Computed values

CuMg2V2O8 in P21/c was studied in r2SCAN+U, where its bulk modulus equals 113 GPa.